Computed values

phonons alone in r²SCAN, at 300 K gives Ni3Ge (Pmmn) (spin-orbit: if heavy) a phonon-limited electrical resistivity at 300 K (r2SCAN, including any spin-orbit correction) of 9.24 μΩ-cm and a conduction-electron mean free path at 300 K calculated with r2SCAN plus any correction for spin-orbit interaction of 10.9 nm.